DFT results

With SevenNet-l3i5 (machine-learned potential), we obtain for ScYZr (No. 107) an isotropic shear modulus μ (Hill approximation) of 13.35 GPa, a Hill Young's modulus E$_H$ of 37.33 GPa, a stiffness matrix element C11 of 84.18 GPa, a stiffness matrix element C12 of 41.32 GPa, a stiffness matrix element C13 of 54.66 GPa and a stiffness matrix element C33 of 81.85 GPa. Calculations on PVZr (No. 139) with SevenNet-l3i5 (machine-learned potential) yield an isotropic shear modulus μ (Hill approximation) of 72.48 GPa, a Hill Young's modulus E$_H$ of 191.8 GPa, a stiffness matrix element C11 of 247.8 GPa, a stiffness matrix element C12 of 145.2 GPa, a stiffness matrix element C13 of 136.6 GPa and a stiffness matrix element C33 of 302.2 GPa. Calculations on AlMgNS (No. 123) with PET-OMat-S+D3(BJ) (machine-learned potential) yield an isotropic shear modulus μ (Hill approximation) of 99.95 GPa, a Hill Young's modulus E$_H$ of 237.6 GPa, a stiffness matrix element C11 of 285.0 GPa, a stiffness matrix element C12 of 45.96 GPa, a stiffness matrix element C13 of 62.68 GPa and a stiffness matrix element C33 of 234.1 GPa. Calculations on IrMo$_2$Ti (No. 216) with MACE-MPA-0 (machine-learned potential) yield an isotropic shear modulus μ (Hill approximation) of 74.46 GPa, a Hill Young's modulus E$_H$ of 203.6 GPa, a stiffness matrix element C11 of 350.4 GPa, a stiffness matrix element C12 of 208.9 GPa, a stiffness matrix element C44 of 77.05 GPa and a Poisson's ratio (Voigt–Reuss–Hill average) of 0.367. Calculations on Nd2W2O9 (P-1) with MACE-MPA-0+D3(BJ) (machine-learned potential) yield an isotropic shear modulus μ (Hill approximation) of 48.18 GPa, a Hill Young's modulus E$_H$ of 126.0 GPa, a Poisson's ratio (Voigt–Reuss–Hill average) of 0.307, a longitudinal sound speed in the polycrystalline material of 4.756 km s⁻¹, a polycrystalline transverse sound velocity of 2.509 km s⁻¹ and a Θ$_D$ (elastic) of 352.0 K. Calculations on Ag$_5$Hf (No. 189) with PET-OMAD-S (machine-learned potential) yield an isotropic shear modulus μ (Hill approximation) of 40.55 GPa, a Hill Young's modulus E$_H$ of 109.6 GPa, a stiffness matrix element C11 of 193.9 GPa, a stiffness matrix element C12 of 104.1 GPa, a stiffness matrix element C13 of 77.39 GPa and a stiffness matrix element C33 of 202.8 GPa. With MACE-MPA-0 (machine-learned potential), we obtain for Zr6HfAl (P-6m2) an isotropic shear modulus μ (Hill approximation) of 33.74 GPa, a Hill Young's modulus E$_H$ of 91.04 GPa, a stiffness matrix element C11 of 137.2 GPa, a stiffness matrix element C12 of 86.96 GPa, a stiffness matrix element C13 of 71.66 GPa and a stiffness matrix element C33 of 170.8 GPa. Calculations on C$_2$N$_4$Ti$_3$V$_3$ (No. 156) with MACE-MPA-0 (machine-learned potential) yield an isotropic shear modulus μ (Hill approximation) of 153.6 GPa, a Hill Young's modulus E$_H$ of 389.2 GPa, a stiffness matrix element C11 of 477.3 GPa, a stiffness matrix element C12 of 169.4 GPa, a stiffness matrix element C13 of 191.5 GPa and a stiffness matrix element C33 of 446.1 GPa.